1. WMo3Te4Se4 (P3m1): r²SCAN+rVV10 E_form -0.44 eV per atom
2. vanadium dioxyfluoride (Cc): DFT-r2SCAN E_form -2.61 eV per atom
3. Sc2ZrCo3 (P-3m1): DFT-r2SCAN E_form -0.33 eV per atom
4. Ca2Pd2Si (C2/c): DFT-r2SCAN E_form -0.80 eV per atom
5. RbHg2InBr8 (P-1): r²SCAN+rVV10 E_form -0.92 eV per atom
6. HgIn2Te3Se (P1): r²SCAN+rVV10 E_form -0.42 eV per atom
7. Fe5Ge2 (P63cm): DFT-r2SCAN E_form 0.00 eV per atom
8. Tl2Rh2SnS6 (P-31m): DFT-r2SCAN E_form -0.60 eV per atom
9. Nb4AuC2O (P-6m2): DFT-r2SCAN E_form -0.89 eV per atom
10. Na2CaCeF8 (I-4m2): DFT-r2SCAN E_form -3.77 eV per atom
11. C10H2F4 (P21/c): r²SCAN+rVV10 E_form -0.16 eV per atom
12. FeIr2Al3 (P4/mmm): DFT-r2SCAN E_form -0.77 eV per atom
13. ScCuGa2 (Pnma): DFT-r2SCAN E_form -0.51 eV per atom
14. Rb2CaBe2S4 (C2/m): DFT-r2SCAN E_form -1.52 eV per atom
15. HfMoGa6 (P4/mmm): DFT-r2SCAN E_form -0.25 eV per atom
16. YIrAl4Si2 (P4/mmm): DFT-r2SCAN E_form -0.61 eV per atom